| formula | space group | theory | remark | formation energy [eV per atom] |
|---|---|---|---|---|
| Zr2CN | Fd-3m | DFT (LDA) | doubtful: it includes the strain energy of another functional's geometry | -1.59 |